Simulation summary

Compound	Symmetry	Case	Functional	Remark	Result
monoclinic MoPAs	Cm	ε_[100] = +2.4%, uniaxial	DFT (r2SCAN)	-	distance from Mo to its farthest first-shell neighbor 3.238 Å; average transverse strain -0.469 %
trigonal Ga2Al2N3As	P3m1	-	r²SCAN+rVV10	-	density of states N(E) averaged over approximately EF ± 0.2 eV 0.129 states/eV per atom
Sc2SeTe2	-	2D sheet	DFT (PBE)	-	ΔEf -1.33 eV per atom
hexagonal indium monoiodide (InI)	P6_3/mmc	-	PET-OMAD-S (machine-learned potential)	-	ΔE relative to Cmcm 124.6 meV per atom
NaLaHf2O6	Fm-3m	-	PET-MAD-S 1.6 (machine-learned potential)	-	volume 13.6 Å³/atom
Hg6S2SeTe3	Cm	+2% biaxial strain in the (001) plane	DFT (LDA)	-	distance from Se to its farthest first-shell neighbor 2.693 Å; lattice strain perpendicular to the (001) planes -2.497 %
MnFePd3Ni3	Amm2	+1.5% uniaxial strain along [010]	DFT (PBEsol)	-	net magnetization 1.21 μ_B/atom
monoclinic Ga5N2As3	C2	biaxially strained by -1% in the (100) plane	DFT (PBEsol)	-	distance from N to its farthest first-shell neighbor 2.025 Å; lattice strain perpendicular to the (100) planes 0.862 %
K2OsCl4Br2	Imm2	at 1.5 GPa	DFT (PBE)	-	density of states N(E) averaged over approximately EF ± 0.2 eV 0.546 states/eV per atom; spin polarization around the Fermi energy -99.32 %; largest on-site spin moment 1.396 μB
monoclinic Ta4WTiC6	C2/m	biaxially strained by -2.4% in the (100) plane	vdW-DF-cx	-	computed band gap Eg 0.00 eV
trigonal ordered Ga0.5Al0.5P	P3m1	-	MACE-MPA-0+D3(BJ) (machine-learned potential)	-	shear modulus (VRH average) 42.97 GPa; polycrystalline Young's modulus (Hill) 111.7 GPa; elastic tensor component C11 154.1 GPa; elastic tensor component C12 71.95 GPa; elastic tensor component C13 48.80 GPa; elastic tensor component C33 192.8 GPa
trigonal Zr2Pt3Se10	P-3m1	-	GFN1-xTB (tight binding)	doubtful: it relaxed to a cell whose proportions differ from the given one's by over 8%	volume 20.7 Å³/atom
MoSTe	R3m	-	PBE0@PBE	-	computed band gap Eg 1.38 eV
monoclinic PdNi3Ge4	Pm	-	PET-OMat-S (machine-learned potential)	-	shear modulus (VRH average) 48.38 GPa; polycrystalline Young's modulus (Hill) 129.0 GPa; Poisson's ratio (Voigt–Reuss–Hill average) 0.334; longitudinal wave speed cL in a polycrystal 4.845 km s⁻¹; vt (polycrystal) 2.421 km s⁻¹; Debye temperature from elastic constants 332.3 K
hexagonal Na4CaCS	P-6m2	-	SevenNet-l3i5 (machine-learned potential)	-	volume 21.6 Å³/atom
cubic GeTiO3	Pm-3m	-	DFT (PBEsol)	doubtful	harmonic average of the effective mass of holes over crystal directions 1.443 m_0